| Compound | Space group | System | Theory | Result |
|---|---|---|---|---|
| intermetallic VCu$_{3}$ | Pm-3m, no. 221 | - | SOGGA | density of states within about 0.2 eV of the Fermi level 0.685 states/eV per atom; mean Fermi velocity 3.340 10⁵ m/s; spin polarisation near the Fermi level -14.76 %; elastic constant C11 193.1 GPa; elastic constant C12 139.6 GPa; elastic constant C44 85.88 GPa |
| intermetallic MnCo$_{2}$Al | Fm-3m, no. 225 | (001) in-plane biaxial strain of +1.5% | DFT-PBEsol | density of states within about 0.2 eV of the Fermi level 0.563 states/eV per atom; mean Fermi velocity 1.520 10⁵ m/s; spin polarisation near the Fermi level 80.19 %; largest spin moment on one atom 2.618 μB; magnetocrystalline anisotropy (positive for an easy axis) -0.028 meV/atom; magnetocrystalline anisotropy per volume (positive for an easy axis) -0.405 MJ/m³ |
| Mo2CoB2 | Immm | - | DFT-r2SCAN | density of states within about 0.2 eV of the Fermi level 0.520 states/eV per atom |
| intermetallic Pt$_{2}$In | Fm-3m, no. 225 | under an applied pressure of 15 GPa | r²SCAN+SOC | density of states within about 0.2 eV of the Fermi level 0.266 states/eV per atom; mean Fermi velocity 9.922 10⁵ m/s; enthalpy relative to the P63/mmc structure 418.4 meV/atom |